Compound	Case	Functional	Remark	Vertical CTL (-2 → -3) referenced to the VBM of a-Si3N4 [eV]	Reorganization energy in the final charge state, q = -2 → -3 [eV]	ΔQ = (Σ m_i ΔR_i²)^½ between charge states -2 and -3 [amu^½ Å]
interstitial N near the interface of SiO2 on Si3N4	3.1 Å into the amorphous Si3N4 from interface 1, bonded to 1 N + 2 Si at charge +1, bonded to 3 Si at charge -3	HSE06 hybrid DFT	one site in one model; a metastable level; this method missed its lab check; includes rebonding	4.37	1.27	10.6